DFT results

Within HSE06-D3(BJ)//r²SCAN+rVV10, the reaction Ta-O-H* + SiH3(NiPr2) → Ta-O-SiH3* + HNiPr2 (next cycle's ligand exchange; following O-H* + TaCl5 → O-TaCl4* + HCl and then O-TaCl4* + H2O → O-TaCl3(OH)* + HCl and then O-TaCl3(OH)* + H2O → O-TaCl2(OH)2* + HCl and then O-TaCl2(OH)2* + H2O → O-TaCl(OH)3* + HCl and then O-TaCl(OH)3* + H2O → O-Ta(OH)4* + HCl; the grafted Ta is bonded to one O and one OH of the surface) on (101) face of α-cristobalite (SiO$_{2}$) bearing 4.9 single silanols (≡Si–OH) per square nanometre (slab area 1.63 nm² per cell) is found to have a calculated thin-slab band gap with surface states for the starting surface of 6.96 eV, an ε$_{HOMO}$ of the starting slab relative to the vacuum level of -8.42 eV, a pre-reaction slab LUMO (vs. vacuum) of -1.46 eV, a calculated thin-slab band gap with surface states for the product surface after any gaseous product has desorbed of 6.95 eV, a vacuum-aligned highest occupied eigenvalue of the slab in the final state without any gas-phase product of -8.52 eV and an E$_{LUMO}$ of the reacted slab vs. vacuum (any gas-phase product removed) of -1.57 eV.